Computed values

formula & symmetry & method & remark & result \\
\hline
trigonal SbSCl & P3m1, No. 156 & PET-MAD-S 1.6+D3(BJ) (machine-learned potential) & - & volume 26.1 Å³ per atom \\
rhombohedral Al7P4Sb3 & R3m, No. 160 & PET-OMAD-S (machine-learned potential) & without LO-TO splitting & top optical phonon 433 cm⁻¹ \\